Ta5V (P4/mmm); PET-OMat-S (machine-learned potential); lowest optical phonon at the zone centre (negative if imaginary) 46.68 cm⁻¹
ordered Ga0.4Al0.6P0.8As0.2 (Imm2); SevenNet-0 (machine-learned potential); lowest optical phonon at the zone centre (negative if imaginary) 69.68 cm⁻¹
TiTa2Pt (Ama2); PET-OMAD-S (machine-learned potential); lowest optical phonon at the zone centre (negative if imaginary) 95.86 cm⁻¹
Lu4CS2 (Cmmm); DFT-PBEsol; lowest optical phonon at the zone centre (negative if imaginary) 90.10 cm⁻¹; electron-phonon coupling constant λ 0.253; electrons' mean free path at 300 K 8.754 nm
Ir2CoAl4 (R-3m); DFT-PBEsol; lowest optical phonon at the zone centre (negative if imaginary) 73.82 cm⁻¹
Be2CdZn2S5 (R3m), +2% biaxial strain in the (11-20) plane; DFT-r2SCAN; lowest optical phonon at the zone centre (negative if imaginary) 44.27 cm⁻¹
Sc2GaP (Cmcm), +0.5% biaxial strain in the (001) plane; DFT-r2SCAN; lowest optical phonon at the zone centre (negative if imaginary) 81.44 cm⁻¹
N3Cl (chlorine azide) (Cmc21); DFT (LDA); lowest optical phonon at the zone centre (negative if imaginary) 73.89 cm⁻¹
LaLu3S4F4 (Imm2); DFT-PBEsol; lowest optical phonon at the zone centre (negative if imaginary) 60.71 cm⁻¹; mean electronic relative permittivity 6.007; long-wavelength refractive index (mean over directions) 2.451
anti-rutile dititanium nitride, -3% biaxial strain in the (110) plane; DFT-r2SCAN; lowest optical phonon at the zone centre (negative if imaginary) 41.72 cm⁻¹
SnSe2 (tin(IV) selenide) (Pbcn); DFT-PBEsol; lowest optical phonon at the zone centre (negative if imaginary) -31.94 cm⁻¹
Cu2Co2PtNi (P4/mmm), -1% biaxial strain in the (001) plane; SevenNet-l3i5 (machine-learned potential); lowest optical phonon at the zone centre (negative if imaginary) 74.19 cm⁻¹